Computed values

ZrB2 (P6/mmm), cleavage on the (11-20) plane, AlB2-type, cleaved between atomic planes spaced 1.58 Å apart, both surfaces Zr/B-terminated by r2SCAN -> number of broken bonds per unit area 51.3 per nm², constrained (uniaxial-strain) modulus M normal to the plane 575 GPa
amorphous indium gallium zinc oxide with an atomic ratio of In:Ga:Zn = 5:1:3, O atom (bonded to 3 In and 1 Zn; 2.55 Å from the defect) at an O vacancy (charge 0; the missing O was bonded to 3 In and 1 Zn; nearest metals Zn at 1.7 Å, In at 2.0 Å, In at 2.2 Å, In at 2.8 Å and Zn at 3.0 Å) by HSE06 on r2SCAN geometries (remark: such values missed their lab check; a learned potential made the glass; it may ionize in a larger cell) -> ¹⁷O quadrupolar coupling constant C_Q 3.78 MHz
amorphous In-Ga-O with In:Ga = 1:2, O atom (bonded to 1 In and 2 Ga; 3.32 Å from the defect) at an O vacancy with one H 2.3 Å away (charge -1; as H on metal; the missing O was bonded to 1 In and 3 Ga; the metals nearest to the vacant site are Ga at 1.6 Å, Ga at 1.7 Å, Ga at 2.3 Å, In at 2.7 Å and Ga at 3.3 Å) by r2SCAN (remark: not checked against measurements; a learned potential made the glass; metals trap two of the electrons, and in HSE06 such forms are almost never as stable as charge +1; without the cell's charged background, about 0.2 eV higher per unit of positive charge; with the core hole its sign may differ) -> O 1s binding energy shift without final-state effects, relative to the O average in the defect-free film 0.19 eV, initial-state chemical shift of the O 1s XPS binding energy from the same atom's defect-free value 0.10 eV
Al(CH3)3 adsorbate on the Al termination of RuAl(100) with an existing CO adlayer (11.2 CO nm⁻²), in-plane cell area 1.07 nm² by rev-vdW-DF2 (remark: it may split as it lands) -> total net Bader charge summed over the adsorbate atoms 0.04 e, ΔWF on adsorption 0.11 eV, maximum harmonic vibrational wavenumber of the adsorbate 3018 1/cm
F-43m BAs containing 5.7×10²⁰ cm⁻³ of Te_As defects (1.56% of As sites), periodically repeated neutral dopants, lattice constants fixed at the undoped r2SCAN values, no SOC by r2SCAN (remark: not checked against measurements) -> doping-induced shift of the lowest level of the split conduction band edge -0.065 eV, fraction of conduction-band-edge spectral weight in the lowest of the split levels 88 %, ΔE of the second-lowest split CBM level (doped minus undoped) 0.000 eV, spectral weight of the second-lowest level of the split conduction band edge 11 %
TiSi2 (Fddd), Sc dopant on a Si site by r2SCAN -> QTAIM atomic charge q(Sc) 1.30 e, Sc magnetic moment 0 Bohr magnetons, V_rel 11.2 Å3, nearest Sc–Si separation 2.66 Å, nearest Sc–Ti separation 2.69 Å
a-Si4O5N2, reaction Si-O + HBr → Si-Br + H-O of one molecule with one Si-O bond, one representative site, d(Si–O) = 1.64 Å, ∠Si–O–Si = 117°, attacked Si bound to 3 O + 1 N, leaving O to 2 Si by r2SCAN on r2SCAN+rVV10 geometries (remark: the same calculation in r2SCAN+rVV10 missed its lab check on reaction energies; a learned potential made the glass) -> ΔE_r with respect to the isolated gas molecule and the empty glass host (exothermic if < 0) 2.27 eV
reaction Al(N(CH3)2)3* + ZrCpCl3* → Al(N(CH3)2)3Cl* + ZrCpCl2* on Al-terminated D023-ZrAl3(110) by rev-vdW-DF2 (remark: this method puts whole depositions too far uphill) -> reaction energy for separately adsorbed reactants and products -0.11 eV
GaAs, Se dopant on an As site paired with a H interstitial defect, charge +1, spin 1/2, about C3v symmetry, nucleus: As with 4 Ga at 2.42 to 2.46 Å, 3.63 Å from the atom with the most spin, mean of 3 alike by r2SCAN on HSE06 geometries (remark: this charge is never the stable one; the isotropic part lacks core polarization; in a test radical the isotropic part was over 25% off the all-electron value) -> ⁷⁵As isotropic hyperfine coupling constant a_iso 18.9 MHz, axial hyperfine interaction parameter b for ⁷⁵As (where A∥ = a + 2b) 1.60 MHz
sphalerite-type Zn0.67Mg0.33O with Ga occupying 8.33% of the cation sublattice and compensating vacancies occupying 4.17% of it, fully relaxed, single Zn26Mg16Ga4O48 SQS by PBEsol (remark: not checked against measurements) -> lattice constant a 4.552 Å
aqueous cleavage of the Ga-O bond of Ga(OH)2(H2O)-OZn(OH)(H2O)2 (a cluster model of an oxide of In, Ga, Zn or Sn, such as IGZO or ITO) by H2O2 (keeping its O-O bond), 3 extra explicit H2O, [etchant] = 1 M, incoming ligand coordinates to the metal first by LC-ωPBE-D3(BJ)/SMD//B3LYP-D4 (remark: this method missed its lab check; the change with temperature is unreliable; the metal has fewer neighbors than in many solids, so may react far more easily than its film; the metal may hold too few waters; ωB97M-V's barriers on metals are below measured ones; forms with a further bridge, which can be much lower, were left out) -> base-10 logarithm of the per-bond Eyring rate in s⁻¹ at 80 °C and an etchant concentration of 1 mol L⁻¹ 5.4
fluorinated m-ZrO2(-111), F areal density 18.0 × 10¹⁴ cm⁻², reaction Zr(OiPr)* + F* + iPrOH(g) → Zr(OiPr)2* + HF(g) at a top Zr atom (originally bonded to 6 F; already out on the surface, 6.4 Å from its lattice site), rebuilt surface, 1.33 nm² simulation cell by r2SCAN+rVV10 (remark: not checked against measurements; includes a rearrangement of the surface; the last uptake includes an O atom's return to its site; the surface has many rebuilt forms, and lower ones may exist; the surface is metastable, as it has a lower form) -> energy of reaction for ligand uptake -0.06 eV
charge-compensated La-doped HfO2, space group Pbcn (No. 60), 6.25% cation-site doping, 1.56% of O sites vacant, lattice-matched to the polar phase's (001) plane under -1% biaxial strain, own minimum-energy orientation, cation disorder from a single Hf30La2O63 SQS by HSE06 on r2SCAN+rVV10 geometries (remark: not checked against measurements) -> relative energy (polar Pca2_1 film = 0) 5.6 meV per formula unit
perovskite BaTiO3 with 1 Sr for Ba and 1 Hf for Ti in 8 formula units, one quasi-random cell, stress-free, space group R3m, pseudocubic axes a ≤ b ≤ c by LDA (remark: not checked against measurements) -> a 3.964 Å, cell parameter along the b axis 3.964 Å, lattice parameter c 3.964 Å, volume per f.u. 62.30 Å3, mean interoctahedral B–X–B bond angle 174.1 degrees, maximum lattice angle deviation from 90° 0.1 degrees
Nb2N (P-31m), Rh dopant on a N site, lowest-energy inequivalent site, rich limits bounded by the elemental phases or spontaneous vacancy formation, competing compounds not considered by PBEsol on r2SCAN geometries (remark: not checked against measurements) -> heat of solution of bulk rhodium at the Nb-rich limit 3.60 eV, heat of solution of bulk rhodium at the N-rich limit 6.82 eV
elementary step CHCCHCCHO* + O* → CHCCHCCO* + OH* on Rh(100) by harmonic transition-state theory on r2SCAN+rVV10//rev-vdW-DF2 (remark: the same calculation in rev-vdW-DF2 missed its lab check on barriers) -> log10 of the site-normalized forward rate constant in s⁻¹ at unit coverages, 200 °C -2.5, log10 of the site-normalized forward rate constant in s⁻¹ at unit coverages, 300 °C 0.3, log10 of the site-normalized forward rate constant in s⁻¹ at unit coverages, 400 °C 2.3, log10 of the site-normalized backward rate constant in s⁻¹ at unit coverages, 300 °C 0.3
amorphous indium gallium zinc oxide with an atomic ratio of In:Ga:Zn = 4:2:3, Ga atom (with a share of the trapped electrons; neighbours O at 1.84, 1.91 and 2.11 Å; nearest metal Zn at 2.46 Å; 1.49 Å from the defect) at an O vacancy with one H 2.2 Å away (charge -1; as H on metal; the missing O was bonded to 1 In, 1 Ga and 2 Zn; the metals nearest to the vacant site are Zn at 1.4 Å, Ga at 1.5 Å, Zn at 2.0 Å, In at 2.4 Å and Zn at 3.4 Å) by r2SCAN (remark: not checked against measurements; a learned potential made the glass; it may ionize in a larger cell; metals trap two of the electrons, and in HSE06 such forms are almost never as stable as charge +1; without the cell's charged background, about 0.2 eV higher per unit of positive charge; with the core hole its sign may differ) -> Ga 1s binding energy shift without final-state effects, relative to the Ga average in the defect-free film -0.08 eV, initial-state chemical shift of the Ga 1s XPS binding energy from the same atom's defect-free value -0.03 eV
ZnGaInO4, recoiling O atom, layered, Ga/Zn-ordered, axes b < a < c, PKA bonded to 2 Ga and 2 Zn, 182-atom supercell, 0 K, recoil along [-0.03 -1 -0.16], 44° from the closest bond direction, impact parameter 0.7 Å to the Ga atom 3.9 Å ahead by r2SCAN molecular dynamics (remark: not checked against measurements) -> stored defect energy after relaxation (17.2 eV PKA) 6.19 eV
monoclinic ZrO2 (P21/c), Si on O's site, on the 4e site with 3 Zr + 1 O neighbours at a mean 2.21 Å by HSE06 (remark: a charge may not be stable; the host's gap may be too narrow) -> (2−/3−) thermodynamic transition level below the conduction band edge 0.15 eV, (3−/4−) thermodynamic transition level below the conduction band edge 0.11 eV
H-terminated Si(110) (one H per surface Si atom), etch step (*Si)(*SiH)2SiBr + H2O(g) → (*Si)(*SiH)SiBr(OH) + *SiH2 (H2O breaking the Si-Si chain bond), simulation cell of 1.25 nm² by rev-vdW-DF2//r2SCAN+rVV10 (remark: not checked against measurements) -> E_ads = E(surface + reactant) − E(surface) − E(reactant) -0.18 eV, reaction energy from separated reactants to product 0.68 eV
bare (0001)-oriented Ru, band of the antisymmetric C-H stretch of CH3 bonded to Si (3 modes per cell) at the reacting site after the step SiMe3* → SiMe2* + Me* (earlier: SiMe3(NMe2) dissociates at its bond to NMe2), in-plane cell area of 1.0 nm² by r2SCAN+rVV10 (remark: the product may have lower forms) -> mean length of the bonds involved in the stretch 1.094 Å, bond-parallel Cartesian force constant k_∥ between the two bonded atoms 30.1 eV/Å²
amorphous indium gallium zinc oxide with an atomic ratio of In:Ga:Zn = 4:1:1, O atom (bonded to 4 In; 2.82 Å from the defect) at an O vacancy holding one H (charge +1; as H on metal; the missing O was bonded to 2 In and 1 Ga; nearest metals Ga at 1.7 Å, In at 2.4 Å, In at 2.6 Å, In at 3.3 Å and In at 3.6 Å) by HSE06 on r2SCAN geometries (remark: such values missed their lab check; a learned potential made the glass) -> ¹⁷O quadrupolar coupling constant C_Q -2.46 MHz
otherwise H-terminated GaN(0001), reaction NH3(g) + CH3* → NH2* + CH4(g) (exchange with a surface group; the molecule's H atom bonds to the surface group's C atom, and the rest of the molecule stays on the surface) at a surface Al atom next to Ga, θ(H) = 3/4, H adsorbed on a neighbouring Ga atom, in-plane cell area 1.05 nm² by r2SCAN+rVV10 -> ΔE_ZPE of the intrinsic activation barrier (adsorbed state → TS) -0.15 eV, ZPE(TS) − ZPE(separated reactants) -0.01 eV, ZPE contribution to the adsorption energy of the precursor state before reaction 0.15 eV, ΔZPE of reaction (separated reactants → separated products) 0.06 eV
the gas-phase ligand exchange In(C2H5)2(CH3) + Zn(C2H5)2 → In(C2H5)3 + Zn(C2H5)(CH3) by ωB97X-D3(BJ) -> distance between the newly bonded In and C atoms in the first product 2.16 Å, In-C Mayer BO (bond formed, product 1) 0.98, charge on In in the first product from Hirshfeld population analysis 0.57 e, length of the newly formed Zn–C bond in the second product 1.94 Å, Mayer bond order between the newly bonded Zn and C atoms in the second product 1.01, Hirshfeld charge at the Zn center of the second product 0.48 e